* AlTiN2 in R-3m: DFT-r2SCAN K_0 281 GPa
* Cs2CaSiO4 in I-4, (100) surface: DFT-r2SCAN surface energy γ 0.67 J m-2
* ThSi in Cmcm, (001) surface: DFT-r2SCAN surface energy γ 1.17 J m-2
* tetragonal BaSe2 (barium diselenide) in I4/mcm: r2SCAN+rVV10 rigidity modulus 20 GPa, Young's modulus (Y) 53 GPa
* tetragonal ScZr2VN4 in I4/mmm, compare: mixture: RPBE against the same mixture relaxed again RPBE energy relative to the mixture of competing phases 78 meV/atom
* cubic Mg3NiO4 (100) surface in Pm-3m, against: Si: r2SCAN+U+rVV10 (remark: from the mean of two faces 0.4 eV apart) semi-local DFT ionization potential (IP) 5.27 eV, semilocal EA 1.36 eV
* monoclinic Cu3TaO4 in C2/c, ISPIN = 1: r2SCAN+U+rVV10 theoretical density 7.56 g/cm3
* monoclinic Si16C15N in Pm: DFT-r2SCAN smallest principal value of the conduction-band effective mass tensor 0.27 m0, effective electron mass m_n* in the direction of largest mass 2.48 m0, energy separation to the next conduction band at the CBM 0.05 eV, closest approach in energy of the next band to the lowest conduction band in the vicinity of the CBM 0.01 eV, absolute CBM offset between spin channels 0.00 eV, lowest hole effective mass in any crystal direction 0.37 m0